First-principles data

Within PBEsol, Sr2BrCl3 (P-4m2) is found to have a longitudinal wave speed cL in a polycrystal of 3.912 km/s, an isotropic aggregate VS of 1.907 km/s and a Debye temperature from elastic constants of 208.0 K. Within HSE06, BaAu2O2 (I41/amd) is found to have a calculated bandgap energy of 2.46 eV. Within PBEsol, Sc2InGaN4 (Cmmm) (remark: without LO-TO splitting) is found to have a top zone-centre optical mode of 627 cm-1. Cd3HgZn2Te5Se (Cm) was studied in PET-OMat-S (machine-learned potential), where its volume per atom equals 33.0 Å³ per atom. Hf2Mo2C3 (I4/mmm) was studied in BEEF-vdW, where its near-Fermi-level density of states (DOS, window half-width ≈ 0.2 eV) equals 0.499 states/eV per atom. Within HSE06, rhombohedral BaTiO3 (R3m) (-1.6% uniaxial strain along [1-100]) is found to have a calculated minimum direct energy gap of 4.040 eV. When unstrained BaTiO3 (P4mm) is measured, the smallest direct gap is 3.05 eV (298 K, optical absorption). Within vdW-DF2, YCoH6 (R-3m) is found to have a volume per atom of 8.0 Å³ per atom. LiK2AlCl6 (Fm-3m) was studied in rSCAN, where its volume per atom equals 23.0 Å³ per atom. Ag2ZnSnSe3S (Cm) was studied in r²SCAN (remark: doubtful: the gap is so narrow that the bands may be inverted), where its hole conductivity effective mass (directional harmonic mean) equals 0.138 m0. Within PBEsol+DMFT, HfFe2Pd9 (P-3m1) (remark: not the ground state) is found to have a largest long-lived d-shell local moment in the paramagnetic state of 3.013 Bohr magnetons and a maximum equal-time d-shell moment of 3.118 Bohr magnetons. CsCl-type LiPd (Pm-3m) (+1% biaxial strain in the (111) plane) was studied in r²SCAN (remark: without LO-TO splitting), where its top zone-centre optical mode equals 384 cm-1. KNa2P (Pmmn) was studied in r²SCAN, where its volume per atom equals 28.0 Å³ per atom.